Al<sub>4</sub>PAsSb<sub>2</sub> (Cm, #8), (010)-oriented surface, 8.3 Å film
functional: HSE
avg. NN distance r<sub>NN</sub>: 2.445 angstrom
separation of the film's two opposite outermost atomic planes: 7.063 angstrom
shortest nearest-neighbor distance: 2.326 angstrom

Ti<sub>3</sub>Ir<sub>2</sub>Ge<sub>3</sub> (P-62m, #189), (10-10)-oriented surface, 18.3 Å film
functional: r²SCAN
avg. NN distance r<sub>NN</sub>: 2.577 angstrom
separation of the film's two opposite outermost atomic planes: 16.25 angstrom
shortest nearest-neighbor distance: 2.506 angstrom

SrZrPt2 (P4/mmm), (110) surface, 12.0 Å film
functional: r²SCAN
avg. NN distance r<sub>NN</sub>: 2.847 angstrom
separation of the film's two opposite outermost atomic planes: 10.48 angstrom
shortest nearest-neighbor distance: 2.688 angstrom

MgGe<sub>2</sub>I<sub>6</sub> (C2/m, #12), two-dimensional crystal, 1 layer
functional: r2SCAN+rVV10
avg. NN distance r<sub>NN</sub>: 2.957 angstrom
distance between the outermost atomic planes: 3.534 angstrom
cell length a: 4.203 angstrom
unit-cell parameter b: 21.89 angstrom

La<sub>2</sub>PtAs<sub>2</sub> (P6<sub>3</sub>/mmc, #194), (10-10)-oriented surface, 11.3 Å film
functional: r²SCAN
avg. NN distance r<sub>NN</sub>: 2.825 angstrom
separation of the film's two opposite outermost atomic planes: 9.824 angstrom
shortest nearest-neighbor distance: 2.415 angstrom

NiAuSn<sub>4</sub> (P2<sub>1</sub>/c, #14), (001)-oriented surface, 13.2 Å film
functional: r²SCAN
avg. NN distance r<sub>NN</sub>: 2.622 angstrom
separation of the film's two opposite outermost atomic planes: 10.87 angstrom
shortest nearest-neighbor distance: 2.501 angstrom

LaZnSi (P-6m2), (11-20) surface, 23.0 Å film
functional: r²SCAN
avg. NN distance r<sub>NN</sub>: 2.676 angstrom
separation of the film's two opposite outermost atomic planes: 21.03 angstrom
shortest nearest-neighbor distance: 2.374 angstrom

ScHfSn (P4/nmm, #129), (100)-oriented surface, 12.5 Å film
functional: r²SCAN
avg. NN distance r<sub>NN</sub>: 2.970 angstrom
separation of the film's two opposite outermost atomic planes: 10.68 angstrom
shortest nearest-neighbor distance: 2.910 angstrom

ordered Cs<sub>0.2</sub>Rb<sub>0.8</sub>I (R-3m, #166), (11-20)-oriented surface, 7.8 Å film
functional: HSE
avg. NN distance r<sub>NN</sub>: 3.681 angstrom
separation of the film's two opposite outermost atomic planes: 5.416 angstrom
shortest nearest-neighbor distance: 3.621 angstrom

ordered Mg<sub>0.2</sub>Cd<sub>0.8</sub>S (R3m, #160), (11-20)-oriented surface, 6.2 Å film
functional: HSE
avg. NN distance r<sub>NN</sub>: 2.459 angstrom
separation of the film's two opposite outermost atomic planes: 4.419 angstrom
shortest nearest-neighbor distance: 2.366 angstrom

CoNi<sub>3</sub>Cu<sub>4</sub> (R3m, #160), (11-20)-oriented surface, 4.9 Å film
functional: r²SCAN
avg. NN distance r<sub>NN</sub>: 2.387 angstrom
separation of the film's two opposite outermost atomic planes: 3.634 angstrom
shortest nearest-neighbor distance: 2.356 angstrom

FeRh<sub>3</sub>Al<sub>2</sub> (P4/mmm, #123), (101)-oriented surface, 5.6 Å film
functional: r²SCAN
avg. NN distance r<sub>NN</sub>: 2.455 angstrom
separation of the film's two opposite outermost atomic planes: 4.360 angstrom
shortest nearest-neighbor distance: 2.435 angstrom

CaMgGa2 (Fm-3m), (110) surface, 9.8 Å film
functional: r²SCAN
avg. NN distance r<sub>NN</sub>: 2.866 angstrom
separation of the film's two opposite outermost atomic planes: 8.674 angstrom
shortest nearest-neighbor distance: 2.758 angstrom

Zr<sub>4</sub>Ag (I4/mmm, #139), (101)-oriented surface, 9.4 Å film
functional: GGA-PBEsol
avg. NN distance r<sub>NN</sub>: 2.983 angstrom
separation of the film's two opposite outermost atomic planes: 8.409 angstrom
shortest nearest-neighbor distance: 2.945 angstrom

TiMnIrSn (F-43m, #216), (110)-oriented surface, 4.4 Å film
functional: r²SCAN
remark: doubtful
avg. NN distance r<sub>NN</sub>: 2.596 angstrom
separation of the film's two opposite outermost atomic planes: 3.126 angstrom
shortest nearest-neighbor distance: 2.521 angstrom

Y3Pt (Pnma), (100) surface, 10.5 Å film
functional: r²SCAN
avg. NN distance r<sub>NN</sub>: 2.811 angstrom
separation of the film's two opposite outermost atomic planes: 9.074 angstrom
shortest nearest-neighbor distance: 2.712 angstrom

Sc2CrC2 (C2/m), (001) surface, 5.5 Å film
functional: r²SCAN
avg. NN distance r<sub>NN</sub>: 1.998 angstrom
separation of the film's two opposite outermost atomic planes: 4.668 angstrom
shortest nearest-neighbor distance: 1.767 angstrom

Fe<sub>2</sub>CoNi<sub>3</sub> (P-3m1, #164), (11-20)-oriented surface, 7.4 Å film
functional: GGA-PBEsol
avg. NN distance r<sub>NN</sub>: 2.378 angstrom
separation of the film's two opposite outermost atomic planes: 6.124 angstrom
shortest nearest-neighbor distance: 2.311 angstrom

ScTlGeCl<sub>6</sub> (P312, #149), (11-20)-oriented surface, 10.0 Å film
functional: HSE
avg. NN distance r<sub>NN</sub>: 2.504 angstrom
separation of the film's two opposite outermost atomic planes: 9.766 angstrom
shortest nearest-neighbor distance: 2.310 angstrom

GaTeSiAs (P3m1, #156), two-dimensional crystal, 2 layers
functional: HSE06+D3
avg. NN distance r<sub>NN</sub>: 2.453 angstrom
distance between the outermost atomic planes: 13.12 angstrom
mean interlayer distance: 8.359 angstrom

V6W5Mo (Immm), (001) surface, 6.4 Å film
functional: r²SCAN
avg. NN distance r<sub>NN</sub>: 2.616 angstrom
separation of the film's two opposite outermost atomic planes: 4.295 angstrom
shortest nearest-neighbor distance: 2.601 angstrom

LaNb2Al4 (I4/mmm), (100) surface, 14.0 Å film
functional: r²SCAN
avg. NN distance r<sub>NN</sub>: 2.756 angstrom
separation of the film's two opposite outermost atomic planes: 13.11 angstrom
shortest nearest-neighbor distance: 2.653 angstrom

Ni<sub>3</sub>Cu (R-3m, #166), (11-20)-oriented surface, 3.7 Å film
functional: GGA-PBEsol
avg. NN distance r<sub>NN</sub>: 2.341 angstrom
separation of the film's two opposite outermost atomic planes: 2.443 angstrom
shortest nearest-neighbor distance: 2.253 angstrom

HfZrSbAs (P-6m2, #187), (11-20)-oriented surface, 7.7 Å film
functional: r²SCAN
avg. NN distance r<sub>NN</sub>: 2.670 angstrom
separation of the film's two opposite outermost atomic planes: 6.391 angstrom
shortest nearest-neighbor distance: 2.561 angstrom

ordered WS<sub>1.4</sub>Se<sub>0.6</sub> (Cm, #8), two-dimensional crystal, 2 layers
functional: r2SCAN+D3(BJ)
avg. NN distance r<sub>NN</sub>: 2.426 angstrom
distance between the outermost atomic planes: 9.814 angstrom
mean interlayer distance: 6.348 angstrom

BaYBi (I4/mmm, #139), (100)-oriented surface, 7.3 Å film
functional: r²SCAN
avg. NN distance r<sub>NN</sub>: 3.412 angstrom
separation of the film's two opposite outermost atomic planes: 5.369 angstrom
shortest nearest-neighbor distance: 3.222 angstrom

Cu<sub>2</sub>Sn<sub>3</sub> (R-3c, #167), (0001)-oriented surface, 10.5 Å film
functional: r²SCAN
avg. NN distance r<sub>NN</sub>: 2.545 angstrom
separation of the film's two opposite outermost atomic planes: 9.588 angstrom
shortest nearest-neighbor distance: 2.383 angstrom

AuCu<sub>4</sub> (I4/m, #87), (110)-oriented surface, 16.5 Å film
functional: r²SCAN
avg. NN distance r<sub>NN</sub>: 2.520 angstrom
separation of the film's two opposite outermost atomic planes: 15.43 angstrom
shortest nearest-neighbor distance: 2.455 angstrom

Ta<sub>2</sub>MoO<sub>6</sub> (P4<sub>2</sub>/mnm, #136), (001)-oriented surface, 17.0 Å film
functional: r²SCAN
avg. NN distance r<sub>NN</sub>: 1.977 angstrom
separation of the film's two opposite outermost atomic planes: 15.82 angstrom
shortest nearest-neighbor distance: 1.906 angstrom

L10 VIr (P4/mmm, #123), (101)-oriented surface, 8.7 Å film
functional: r²SCAN
avg. NN distance r<sub>NN</sub>: 2.508 angstrom
separation of the film's two opposite outermost atomic planes: 6.743 angstrom
shortest nearest-neighbor distance: 2.397 angstrom

Sc<sub>3</sub>Te<sub>2</sub>Se<sub>2</sub> (C2/m, #12), (110)-oriented surface, 11.1 Å film
functional: r²SCAN
avg. NN distance r<sub>NN</sub>: 2.697 angstrom
separation of the film's two opposite outermost atomic planes: 10.22 angstrom
shortest nearest-neighbor distance: 2.599 angstrom

La<sub>3</sub>BiS<sub>2</sub> (P-3m1, #164), (11-20)-oriented surface, 8.6 Å film
functional: r²SCAN
avg. NN distance r<sub>NN</sub>: 2.931 angstrom
separation of the film's two opposite outermost atomic planes: 7.265 angstrom
shortest nearest-neighbor distance: 2.829 angstrom